DFT results

compound; symmetry; system; theory; result
rock salt yttrium(III) nitride; #225; (001)-plane biaxial strain: +1.5%, cell clamped out of plane; vdW-DF; "strain energy 7.511 meV atom⁻¹; mean biaxial stress (tension positive) 5.115 GPa"
ZnGa2SnN4; I-4; -; HSE06; electron band mass 0.15 m_e